| crystal | space group | functional | nearest neighbours (Pd–Ga) [Å] | nearest neighbours (Ca–Pd) [Å] |
|---|---|---|---|---|
| Ca2GaPd3 | No. 166 | r²SCAN | 2.62 | 3.00 |